LDA on r2SCAN+rVV10 geometries gives a short-circuited Mo(110)/HfO2(001)/Mo(110) capacitor with a monoclinic (P21/c) film (8 cation planes thick, clamped to the polar phase's lattice, twofold axis a along the polar phase's long axis, bcc Mo strained to fit the film, abrupt single-domain model) (remark: not checked against measurements) a relative energy E_rel (reference: same electrode/film/electrode stack with a polar film) of -14 meV per formula unit and a part of the energy relative to the polar capacitor that comes from the two interfaces and the field of 0.31 J/m². LDA on r2SCAN+rVV10 geometries gives a HfO2(100) thin-film capacitor (tetragonal P42/nmc phase, W(110) electrodes, short-circuited) (8 cation planes thick, clamped to the polar phase's lattice, pseudocubic indices, fourfold axis in the plane along the polar phase's long axis, bcc W strained to fit the film, abrupt single-domain model) (remark: not checked against measurements) a relative energy E_rel (reference: same electrode/film/electrode stack with a polar film) of 72 meV per formula unit and a part of the energy relative to the polar capacitor that comes from the two interfaces and the field of -0.09 J/m². PBEsol with a finer k-mesh on r2SCAN+rVV10 geometries gives a shorted capacitor of monoclinic (P21/c) Hf0.5Zr0.5O2 (001) between Mo(110) electrodes (8 cation planes thick, ordered alloy, clamped to the polar phase's lattice, twofold axis a along the polar phase's long axis, bcc Mo strained to fit the film, abrupt single-domain model) (remark: not checked against measurements) a relative energy E_rel (reference: same electrode/film/electrode stack with a polar film) of -23 meV per formula unit. PBEsol on r2SCAN+rVV10 geometries gives a shorted capacitor of monoclinic (P21/c) Hf0.5Zr0.5O2 (001) between Ti-ended TiN(111) electrodes (8 cation planes thick, ordered alloy, clamped to the polar phase's lattice, twofold axis a along the polar phase's long axis, rock-salt TiN strained to fit the film, abrupt single-domain model) (remark: not checked against measurements; the reference film became distorted at an interface) a relative energy E_rel (reference: same electrode/film/electrode stack with a polar film) of 0 meV per formula unit and a part of the energy relative to the polar capacitor that comes from the two interfaces and the field of 0.48 J/m². r2SCAN+rVV10 predicts that a shorted capacitor of monoclinic (P21/c) Hf0.5Zr0.5O2 (001) between Si-ended CoSi2(001) electrodes (8 cation planes thick, ordered alloy, clamped to the polar phase's lattice, twofold axis a along the polar phase's long axis, fluorite-type CoSi2 strained to fit the film, abrupt single-domain model) (remark: not checked against measurements; the electrode is strained by up to 5.1%) has a relative energy E_rel (reference: same electrode/film/electrode stack with a polar film) of -14 meV per formula unit and a part of the energy relative to the polar capacitor that comes from the two interfaces and the field of 0.20 J/m². r2SCAN+rVV10 gives a shorted capacitor of monoclinic (P21/c) ZrO2 (001) between Si-ended CoSi2(001) electrodes (8 cation planes thick, clamped to the polar phase's lattice, twofold axis a along the polar phase's long axis, fluorite-type CoSi2 strained to fit the film, abrupt single-domain model) (remark: not checked against measurements) a relative energy E_rel (reference: same electrode/film/electrode stack with a polar film) of -12 meV per formula unit and a part of the energy relative to the polar capacitor that comes from the two interfaces and the field of 0.17 J/m². PBEsol with a finer k-mesh on r2SCAN+rVV10 geometries gives a shorted capacitor of tetragonal (P42/nmc) HfO2 (100) between Si-ended CoSi2(001) electrodes (8 cation planes thick, clamped to the polar phase's lattice, pseudocubic indices, fourfold axis in the plane along the polar phase's long axis, fluorite-type CoSi2 strained to fit the film, abrupt single-domain model) (remark: not checked against measurements; the electrode is strained by up to 5.6%; the film's middle turned polar) a relative energy E_rel (reference: same electrode/film/electrode stack with a polar film) of -2 meV per formula unit. r2SCAN+rVV10 gives a ZrO2(100) thin-film capacitor (tetragonal P42/nmc phase, W(110) electrodes, short-circuited) (8 cation planes thick, clamped to the polar phase's lattice, pseudocubic indices, fourfold axis in the plane along the polar phase's long axis, bcc W strained to fit the film, abrupt single-domain model) (remark: not checked against measurements) a relative energy E_rel (reference: same electrode/film/electrode stack with a polar film) of 45 meV per formula unit and a part of the energy relative to the polar capacitor that comes from the two interfaces and the field of 0.12 J/m².